We ran r2SCAN meta-GGA on N<sub>2</sub>H<sub>7</sub>Zn<sub>4</sub>P<sub>3</sub>O<sub>12</sub> [#2] and found that its energy separation ΔE to the next valence band is 0.01 eV.
We ran r2SCAN+rVV10 on TlLi<sub>4</sub>Br<sub>5</sub> [#156] and found that its energy separation ΔE to the next valence band is 0.29 eV.
When Ti<sub>2</sub>Ac<sub>2</sub>O<sub>5</sub>S<sub>2</sub> [#139] is calculated with r2SCAN meta-GGA, the energy separation ΔE to the next valence band is 0.00 eV.
When K2Hf3OF12 [R-3m] is calculated with r2SCAN meta-GGA, the energy separation ΔE to the next valence band is 0.00 eV.